## Si, doped with 10^16 cm⁻³ Ga, grown at 1200 °C
VASP (PBEsol) results
remark: an upper limit
log10 of the compensating charge per cm³: 12

## Cs2 O3 Zn2 (space group C2/m, No. 12)
HSE results
theoretical band gap: 3.3 eV